Relaxed structures from a DFT study of SiH3CH3 adsorbed on Ni/Si-terminated NiSi(111) precovered with 5.2 CH3 per nm²

They can include metastable forms and reference structures, such as a clean host or a free molecule. Learned potentials proposed many of the starting structures, and made any amorphous part.

A slab (C7H24Ni42Si49), relaxed in rev-vdW-DF2 with the first 51 atoms held:
122
Lattice="12.2077 0 0 -3.6401 9.4845 0 0 0 27.5" pbc="T T F"
Si 10.925 0.632 6
Si 5.643 3.794 6
Si 0.36 6.955 6
Ni 10.224 2.833 6.214
Ni 4.942 5.995 6.214
Ni -0.341 9.156 6.214
Si 5.426 0.475 6.349
Si 0.144 3.637 6.349
Si 7.069 6.798 6.349
Si 1.746 1.488 6.425
Si 8.671 4.65 6.425
Si 3.389 7.811 6.425
Ni 3.874 2.291 6.56
Ni -1.409 5.453 6.56
Ni 5.516 8.614 6.56
Si 8.455 1.331 6.774
Si 3.172 4.492 6.774
Si -2.11 7.654 6.774
Ni 6.365 2.25 7.511
Ni 1.083 5.412 7.511
Ni 8.008 8.573 7.511
Ni -0.119 1.743 7.78
Ni 6.806 4.905 7.78
Ni 1.523 8.066 7.78
Si 9.998 2.662 8.517
Si 4.716 5.824 8.517
Si -0.567 8.985 8.517
Ni 2.372 1.702 8.731
Ni 9.297 4.863 8.731
Ni 4.015 8.025 8.731
Si 6.102 0.357 8.942
Si 4.499 2.505 8.866
Si 0.82 3.518 8.942
Si -0.783 5.667 8.866
Si 7.745 6.68 8.942
Si 6.142 8.828 8.866
Ni 8.229 1.16 9.077
Ni 2.947 4.321 9.077
Ni -2.336 7.483 9.077
Si 0.603 0.2 9.291
Si 7.528 3.361 9.291
Si 2.246 6.522 9.291
Ni 10.721 1.119 10.028
Ni 5.438 4.28 10.028
Ni 0.156 7.441 10.028
Ni 4.236 0.612 10.296
Ni -1.046 3.773 10.296
Ni 5.879 6.934 10.296
Si 2.147 1.531 11.033
Si 9.072 4.692 11.033
Si 3.789 7.854 11.033
Ni 6.72 0.579 11.215
Ni 8.353 6.907 11.239
Ni 1.414 3.725 11.254
Si 8.87 1.367 11.444
Si 5.156 2.393 11.447
Si 3.572 4.514 11.447
Si -1.694 7.697 11.437
Si 6.799 8.718 11.43
Ni 7.323 3.161 11.528
Si -0.129 5.553 11.451
Ni 2.032 6.322 11.54
Ni -3.247 9.473 11.512
Si 1.341 8.543 11.738
Si -0.333 2.205 11.845
Si 6.619 5.376 11.75
Ni 9.741 3.118 12.732
Ni 4.439 6.276 12.707
Ni -0.822 9.457 12.705
Ni -2.015 5.841 12.824
Ni 4.93 8.959 12.82
Ni 3.281 2.647 12.864
Si 6.525 0.285 13.566
Ni 5.793 2.562 13.612
Si 1.23 3.491 13.622
Ni 0.476 5.715 13.642
Si 8.142 6.616 13.61
Ni 7.415 8.867 13.607
Si 0.883 0.335 13.763
Si 7.827 3.5 13.826
Si 2.535 6.606 13.844
Ni 6.351 5.114 13.908
Ni 1.097 8.264 13.892
Ni -0.569 2.006 14.102
Si 9.488 1.109 14.168
Si 4.228 4.284 14.202
Si -1.045 7.488 14.164
Si 4.216 1.04 14.304
Si -1.218 4.302 14.341
Si 5.791 7.369 14.31
H -0.761 2.12 15.824
H 7.822 0.695 16.046
C 8.803 1.184 15.973
C 3.675 4.382 16.047
C -1.555 7.736 16
C 4.195 1.033 16.214
H 2.77 3.78 16.216
C -1.724 4.518 16.167
C 5.505 7.358 16.195
H -2.6 7.464 16.199
H 8.686 2.216 16.331
H 9.744 5.323 16.251
H -1.421 8.789 16.275
H 3.462 5.412 16.36
H 4.503 7.737 16.452
H 4.33 0.012 16.601
H 9.497 0.653 16.644
H 3.274 1.452 16.636
H 5.046 1.643 16.554
H 10.04 3.606 16.582
H 5.606 6.338 16.59
H -0.892 7.13 16.637
H 4.487 3.986 16.679
H 6.261 7.988 16.685
H -0.845 4.786 16.774
H 1.399 1.672 16.893
H 8.212 9.449 16.91
Si -0.061 1.42 17
C -0.708 2.139 18.611
H 10.409 2.035 18.695
H -0.453 3.203 18.706
H -0.245 1.599 19.451

A slab (C7H24Ni42Si49), relaxed in rev-vdW-DF2 with the first 51 atoms held:
122
Lattice="12.2077 0 0 -3.6401 9.4845 0 0 0 27.5" pbc="T T F"
Si 10.925 0.632 6
Si 5.643 3.794 6
Si 0.36 6.955 6
Ni 10.224 2.833 6.214
Ni 4.942 5.995 6.214
Ni -0.341 9.156 6.214
Si 5.426 0.475 6.349
Si 0.144 3.637 6.349
Si 7.069 6.798 6.349
Si 1.746 1.488 6.425
Si 8.671 4.65 6.425
Si 3.389 7.811 6.425
Ni 3.874 2.291 6.56
Ni -1.409 5.453 6.56
Ni 5.516 8.614 6.56
Si 8.455 1.331 6.774
Si 3.172 4.492 6.774
Si -2.11 7.654 6.774
Ni 6.365 2.25 7.511
Ni 1.083 5.412 7.511
Ni 8.008 8.573 7.511
Ni -0.119 1.743 7.78
Ni 6.806 4.905 7.78
Ni 1.523 8.066 7.78
Si 9.998 2.662 8.517
Si 4.716 5.824 8.517
Si -0.567 8.985 8.517
Ni 2.372 1.702 8.731
Ni 9.297 4.863 8.731
Ni 4.015 8.025 8.731
Si 6.102 0.357 8.942
Si 4.499 2.505 8.866
Si 0.82 3.518 8.942
Si -0.783 5.667 8.866
Si 7.745 6.68 8.942
Si 6.142 8.828 8.866
Ni 8.229 1.16 9.077
Ni 2.947 4.321 9.077
Ni -2.336 7.483 9.077
Si 0.603 0.2 9.291
Si 7.528 3.361 9.291
Si 2.246 6.522 9.291
Ni 10.721 1.119 10.028
Ni 5.438 4.28 10.028
Ni 0.156 7.441 10.028
Ni 4.236 0.612 10.296
Ni -1.046 3.773 10.296
Ni 5.879 6.934 10.296
Si 2.147 1.531 11.033
Si 9.072 4.692 11.033
Si 3.789 7.854 11.033
Ni 6.711 0.576 11.237
Ni 1.428 3.738 11.239
Ni 8.353 6.9 11.238
Si 8.865 1.354 11.45
Si 3.582 4.516 11.45
Si -1.7 7.677 11.449
Si 5.158 2.392 11.452
Ni 7.32 3.156 11.532
Si -0.125 5.553 11.452
Ni 2.038 6.318 11.533
Si 6.799 8.714 11.451
Ni -3.245 9.478 11.53
Si -0.307 2.215 11.752
Si 6.618 5.377 11.751
Si 1.336 8.538 11.751
Ni 9.729 3.117 12.706
Ni 4.447 6.279 12.709
Ni -0.834 9.441 12.706
Ni 3.283 2.642 12.849
Ni -2 5.804 12.847
Ni 4.926 8.964 12.848
Si 6.509 0.274 13.61
Ni 5.783 2.537 13.631
Si 1.225 3.436 13.612
Ni 0.5 5.697 13.632
Si 8.152 6.599 13.61
Ni 7.425 8.859 13.629
Si 0.898 0.312 13.818
Si 7.825 3.475 13.825
Si 2.541 6.636 13.826
Ni -0.57 1.94 13.911
Ni 6.357 5.101 13.91
Ni 1.073 8.262 13.909
Si 9.516 1.113 14.193
Si 4.235 4.279 14.19
Si -1.05 7.438 14.192
Si 4.162 1.037 14.314
Si -1.128 4.201 14.315
Si 5.803 7.362 14.318
C 8.939 1.25 16.025
C 3.66 4.415 16.023
C -1.622 7.58 16.024
H 8.03 0.659 16.201
C 3.869 1.052 16.197
H 2.741 3.836 16.194
C -1.434 4.22 16.195
H -2.538 7.001 16.206
C 5.523 7.373 16.202
H 8.731 2.288 16.316
H 3.467 5.455 16.319
H -1.817 8.62 16.315
H 2.848 1.394 16.426
H 9.761 4.585 16.428
H 4.503 7.704 16.452
H 4.006 0.047 16.622
H 10.886 3.21 16.614
H 5.678 6.368 16.622
H 9.744 0.867 16.672
H 4.59 1.73 16.675
H 4.459 4.016 16.668
H -0.701 4.882 16.679
H -0.819 7.189 16.67
H 6.242 8.057 16.675
H 0.367 1.255 16.993
Si 0.424 1.389 18.484
H 0.88 3.838 18.533
H 2.394 2.909 18.632
H 1.096 0.173 19.034
H 11.227 1.424 18.992
C 1.35 2.947 18.975
H 1.355 3.07 20.067

A slab (C7H24Ni42Si49), relaxed in rev-vdW-DF2 with the first 51 atoms held:
122
Lattice="12.2077 0 0 -3.6401 9.4845 0 0 0 27.5" pbc="T T F"
Si 10.925 0.632 6
Si 5.643 3.794 6
Si 0.36 6.955 6
Ni 10.224 2.833 6.214
Ni 4.942 5.995 6.214
Ni -0.341 9.156 6.214
Si 5.426 0.475 6.349
Si 0.144 3.637 6.349
Si 7.069 6.798 6.349
Si 1.746 1.488 6.425
Si 8.671 4.65 6.425
Si 3.389 7.811 6.425
Ni 3.874 2.291 6.56
Ni -1.409 5.453 6.56
Ni 5.516 8.614 6.56
Si 8.455 1.331 6.774
Si 3.172 4.492 6.774
Si -2.11 7.654 6.774
Ni 6.365 2.25 7.511
Ni 1.083 5.412 7.511
Ni 8.008 8.573 7.511
Ni -0.119 1.743 7.78
Ni 6.806 4.905 7.78
Ni 1.523 8.066 7.78
Si 9.998 2.662 8.517
Si 4.716 5.824 8.517
Si -0.567 8.985 8.517
Ni 2.372 1.702 8.731
Ni 9.297 4.863 8.731
Ni 4.015 8.025 8.731
Si 6.102 0.357 8.942
Si 4.499 2.505 8.866
Si 0.82 3.518 8.942
Si -0.783 5.667 8.866
Si 7.745 6.68 8.942
Si 6.142 8.828 8.866
Ni 8.229 1.16 9.077
Ni 2.947 4.321 9.077
Ni -2.336 7.483 9.077
Si 0.603 0.2 9.291
Si 7.528 3.361 9.291
Si 2.246 6.522 9.291
Ni 10.721 1.119 10.028
Ni 5.438 4.28 10.028
Ni 0.156 7.441 10.028
Ni 4.236 0.612 10.296
Ni -1.046 3.773 10.296
Ni 5.879 6.934 10.296
Si 2.147 1.531 11.033
Si 9.072 4.692 11.033
Si 3.789 7.854 11.033
Ni 6.711 0.576 11.236
Ni 1.428 3.738 11.236
Ni 8.353 6.9 11.24
Si 8.864 1.356 11.448
Si 3.582 4.515 11.45
Si 6.801 8.715 11.449
Si 5.158 2.392 11.453
Ni 7.32 3.158 11.534
Si -0.125 5.553 11.452
Ni 2.038 6.318 11.532
Si -1.7 7.677 11.451
Ni -3.244 9.479 11.532
Si -0.307 2.215 11.751
Si 6.618 5.377 11.753
Si 1.336 8.538 11.751
Ni 9.73 3.118 12.709
Ni 4.446 6.279 12.705
Ni -0.835 9.441 12.709
Ni 3.283 2.642 12.849
Ni -2 5.803 12.849
Ni 4.925 8.964 12.843
Si 6.509 0.277 13.608
Ni 5.782 2.539 13.634
Si 1.224 3.436 13.607
Ni 0.501 5.699 13.63
Si 8.15 6.593 13.615
Ni 7.428 8.855 13.627
Si 0.899 0.314 13.825
Si 7.824 3.476 13.827
Si 2.542 6.638 13.823
Ni -0.569 1.939 13.909
Ni 6.353 5.099 13.912
Ni 1.075 8.264 13.909
Si 9.519 1.109 14.185
Si 4.229 4.278 14.195
Si -1.048 7.44 14.191
Si 4.159 1.04 14.318
Si -1.123 4.2 14.318
Si 5.798 7.362 14.313
C 8.956 1.249 16.018
C 3.629 4.414 16.022
C -1.618 7.581 16.023
H 8.007 0.725 16.198
C 3.884 1.052 16.203
H 2.697 3.853 16.179
C -1.405 4.219 16.202
H -2.53 6.996 16.207
C 5.492 7.382 16.191
H 8.827 2.297 16.315
H 3.452 5.456 16.321
H -1.819 8.621 16.313
H 9.785 4.562 16.448
H 4.5 7.796 16.428
H 2.871 1.402 16.457
H 4.022 0.045 16.622
H 10.949 3.215 16.626
H 5.549 6.366 16.604
H 9.737 0.804 16.655
H 4.619 1.722 16.673
H 4.409 3.996 16.677
H -0.682 4.899 16.673
H -0.813 7.194 16.668
H 6.259 7.995 16.684
H 6.839 4.157 17.11
H 7.94 3.29 18.202
C 7.074 3.967 18.169
H 8.462 6.37 18.345
H 6.221 3.441 18.623
Si 7.451 5.56 19.091
H 6.221 6.389 19.257
H 8 5.259 20.447

A slab (C7H24Ni42Si49), relaxed in rev-vdW-DF2 with the first 51 atoms held:
122
Lattice="12.2077 0 0 -3.6401 9.4845 0 0 0 27.5" pbc="T T F"
Si 10.925 0.632 6
Si 5.643 3.794 6
Si 0.36 6.955 6
Ni 10.224 2.833 6.214
Ni 4.942 5.995 6.214
Ni -0.341 9.156 6.214
Si 5.426 0.475 6.349
Si 0.144 3.637 6.349
Si 7.069 6.798 6.349
Si 1.746 1.488 6.425
Si 8.671 4.65 6.425
Si 3.389 7.811 6.425
Ni 3.874 2.291 6.56
Ni -1.409 5.453 6.56
Ni 5.516 8.614 6.56
Si 8.455 1.331 6.774
Si 3.172 4.492 6.774
Si -2.11 7.654 6.774
Ni 6.365 2.25 7.511
Ni 1.083 5.412 7.511
Ni 8.008 8.573 7.511
Ni -0.119 1.743 7.78
Ni 6.806 4.905 7.78
Ni 1.523 8.066 7.78
Si 9.998 2.662 8.517
Si 4.716 5.824 8.517
Si -0.567 8.985 8.517
Ni 2.372 1.702 8.731
Ni 9.297 4.863 8.731
Ni 4.015 8.025 8.731
Si 6.102 0.357 8.942
Si 4.499 2.505 8.866
Si 0.82 3.518 8.942
Si -0.783 5.667 8.866
Si 7.745 6.68 8.942
Si 6.142 8.828 8.866
Ni 8.229 1.16 9.077
Ni 2.947 4.321 9.077
Ni -2.336 7.483 9.077
Si 0.603 0.2 9.291
Si 7.528 3.361 9.291
Si 2.246 6.522 9.291
Ni 10.721 1.119 10.028
Ni 5.438 4.28 10.028
Ni 0.156 7.441 10.028
Ni 4.236 0.612 10.296
Ni -1.046 3.773 10.296
Ni 5.879 6.934 10.296
Si 2.147 1.531 11.033
Si 9.072 4.692 11.033
Si 3.789 7.854 11.033
Ni 1.447 3.733 11.238
Ni 8.376 6.918 11.223
Ni 6.7 0.581 11.295
Si 8.86 1.365 11.433
Si 5.166 2.399 11.381
Si -1.695 7.716 11.423
Si 6.824 8.713 11.444
Si 3.583 4.528 11.452
Si -0.105 5.548 11.453
Ni 2.039 6.326 11.537
Ni 0.401 0.042 11.595
Ni 7.332 3.22 11.619
Si -0.322 2.241 11.732
Si 6.632 5.412 11.751
Si 1.285 8.536 11.784
Ni 9.749 3.149 12.629
Ni 4.483 6.256 12.725
Ni 3.309 2.624 12.839
Ni -1.998 5.726 12.814
Ni 4.93 8.911 12.807
Ni -0.888 9.481 12.758
Ni 5.788 2.439 13.524
Si 1.262 3.395 13.617
Ni 0.502 5.666 13.644
Si 8.253 6.766 13.588
Si 6.529 0.208 13.657
Ni 7.384 8.895 13.653
Ni -0.523 1.853 13.849
Si 2.552 6.562 13.839
Ni 6.551 5.006 13.9
Si -1.074 7.446 13.935
Si 9.499 1.191 14.005
Ni 1.063 8.219 13.962
Si 7.88 3.023 14.092
Si 4.345 4.254 14.112
Si 0.911 0.1 14.243
Si 4.187 1.022 14.321
Si -1.064 4.094 14.276
Si 5.848 7.304 14.295
C 7.644 4.041 15.737
H 6.836 4.836 15.749
C 3.923 4.361 15.98
H 8.549 4.536 16.1
C 1.023 0.12 16.164
C 4.109 1.027 16.227
H 2.914 3.974 16.183
C -1.228 4.092 16.176
C 5.515 7.528 16.159
H 3.969 5.395 16.343
H 4.431 7.569 16.35
H 1.149 1.145 16.544
H 7.278 3.307 16.475
H 10.367 3.254 16.542
H -1.654 5.042 16.535
H 5.953 8.486 16.477
H 8.621 9.226 16.523
H 3.958 0.008 16.609
H 5.082 1.385 16.598
H 3.317 1.676 16.622
H 4.649 3.761 16.551
H -0.218 3.994 16.602
H -1.821 8.966 16.565
H 5.953 6.727 16.773
H -0.782 7.085 17.374
H 2.215 7.535 17.366
H 1.619 5.26 17.953
Si 1.465 6.692 18.347
C -0.35 7.168 18.382
H -0.486 8.203 18.73
H -0.917 6.506 19.052
H 2.086 6.874 19.694

A slab (C7H24Ni42Si49), relaxed in rev-vdW-DF2 with the first 51 atoms held:
122
Lattice="12.2077 0 0 -3.6401 9.4845 0 0 0 27.5" pbc="T T F"
Si 10.925 0.632 6
Si 5.643 3.794 6
Si 0.36 6.955 6
Ni 10.224 2.833 6.214
Ni 4.942 5.995 6.214
Ni -0.341 9.156 6.214
Si 5.426 0.475 6.349
Si 0.144 3.637 6.349
Si 7.069 6.798 6.349
Si 1.746 1.488 6.425
Si 8.671 4.65 6.425
Si 3.389 7.811 6.425
Ni 3.874 2.291 6.56
Ni -1.409 5.453 6.56
Ni 5.516 8.614 6.56
Si 8.455 1.331 6.774
Si 3.172 4.492 6.774
Si -2.11 7.654 6.774
Ni 6.365 2.25 7.511
Ni 1.083 5.412 7.511
Ni 8.008 8.573 7.511
Ni -0.119 1.743 7.78
Ni 6.806 4.905 7.78
Ni 1.523 8.066 7.78
Si 9.998 2.662 8.517
Si 4.716 5.824 8.517
Si -0.567 8.985 8.517
Ni 2.372 1.702 8.731
Ni 9.297 4.863 8.731
Ni 4.015 8.025 8.731
Si 6.102 0.357 8.942
Si 4.499 2.505 8.866
Si 0.82 3.518 8.942
Si -0.783 5.667 8.866
Si 7.745 6.68 8.942
Si 6.142 8.828 8.866
Ni 8.229 1.16 9.077
Ni 2.947 4.321 9.077
Ni -2.336 7.483 9.077
Si 0.603 0.2 9.291
Si 7.528 3.361 9.291
Si 2.246 6.522 9.291
Ni 10.721 1.119 10.028
Ni 5.438 4.28 10.028
Ni 0.156 7.441 10.028
Ni 4.236 0.612 10.296
Ni -1.046 3.773 10.296
Ni 5.879 6.934 10.296
Si 2.147 1.531 11.033
Si 9.072 4.692 11.033
Si 3.789 7.854 11.033
Ni 6.709 0.576 11.239
Ni 1.428 3.737 11.238
Ni 8.354 6.899 11.235
Si 8.864 1.354 11.449
Si 3.582 4.516 11.449
Si -1.7 7.678 11.449
Si 5.157 2.392 11.451
Ni 7.32 3.156 11.532
Si -0.124 5.553 11.453
Ni 2.037 6.318 11.533
Si 6.8 8.715 11.451
Ni -3.244 9.479 11.531
Si 6.619 5.377 11.75
Si -0.307 2.215 11.752
Si 1.335 8.538 11.753
Ni 9.729 3.117 12.706
Ni 4.448 6.279 12.708
Ni -0.836 9.441 12.707
Ni 3.282 2.642 12.847
Ni -1.999 5.804 12.846
Ni 4.926 8.964 12.849
Si 6.507 0.272 13.613
Ni 5.782 2.533 13.63
Si 1.224 3.438 13.611
Ni 0.499 5.7 13.636
Si 8.153 6.598 13.606
Ni 7.428 8.862 13.628
Si 0.9 0.321 13.821
Si 7.824 3.47 13.825
Si 2.542 6.638 13.824
Ni -0.572 1.942 13.91
Ni 6.359 5.099 13.907
Ni 1.071 8.262 13.913
Si 9.514 1.114 14.194
Si 4.236 4.276 14.187
Si -1.053 7.439 14.193
Si 4.154 1.039 14.319
Si -1.129 4.201 14.316
Si 5.809 7.36 14.312
C 8.942 1.248 16.028
C 3.67 4.42 16.02
C -1.648 7.582 16.019
H 8.027 0.665 16.205
C 3.85 1.061 16.198
H 2.731 3.879 16.201
C -1.429 4.213 16.195
H -2.562 6.995 16.189
C 5.541 7.376 16.197
H 8.745 2.287 16.322
H 3.52 5.466 16.316
H -1.855 8.622 16.305
H 2.849 1.454 16.433
H 9.747 4.521 16.43
H 4.537 7.75 16.447
H 3.936 0.049 16.617
H 10.954 3.216 16.624
H 5.659 6.367 16.618
H 9.746 0.855 16.671
H 4.603 1.698 16.684
H 4.457 3.992 16.661
H -0.736 4.917 16.675
H -0.855 7.197 16.679
H 6.289 8.033 16.665
H 1.707 7.276 17.035
C 1.947 7.354 18.108
H 3.04 7.302 18.215
H 1.62 8.343 18.461
H 1.503 4.642 18.558
H -0.362 6.108 19.031
Si 1.125 5.984 19.096
H 1.538 6.052 20.529
